DFT results

Compound & System & Method & Remark & Oxygen-17 quadrupolar coupling C_Q [MHz] \\
\hline
amorphous InGaZnO4 of low density (5.24 g/cm³) & O atom (bonded to 2 In, 1 Ga and 1 Zn at 1.94 to 2.28 Å), defect-free, quenched sample 2 & HSE06 on r2SCAN geometries & such values missed their lab check; a learned potential made the glass & 2.55 \\